Simulation summary

We ran rev-vdW-DF2//r2SCAN+rVV10 on MoO2Cl2 adsorbed on a full inhibitor layer of butanethiol (bound by BuSH + F* → C4H9S* + HF; 4.2 per nm²), less one molecule per cell, on fluorine-functionalized amorphous HfO2 at a coverage of 6.7 F/nm² (1.19 nm² supercell) (remark: not checked against measurements; one patch of a glass that a learned potential made; the slab has a lower form) and found that its energy change on adsorption of the intact molecule (negative if bound) is -0.82 eV.